Calculated properties

Cu$_{2}$ZnSnO$_{4}$ in Pmm2, point defect In$_{Cu}$ (site 1 of 2), substitution level 1/8 | LDA (remark: doubtful: it includes the strain energy of another functional's geometry) | substitution energy: -1.77 eV
GeSi$_{5}$C$_{2}$ in P3m1, point defect P$_{C}$ (next to 4 Si), substitution level 1/8 | MACE-MPA-0 (machine-learned potential) | substitution energy: -0.59 eV
Mg2C3 in C2/m, Ge substituting for C (5-fold site), 1 in 24 | r²SCAN | substitution energy: 2.49 eV
delta-Pd$_{2}$Al$_{3}$, point defect Zn$_{Pd}$, substitution level 1/18 | LDA (remark: doubtful: it includes the strain energy of another functional's geometry) | substitution energy: 1.78 eV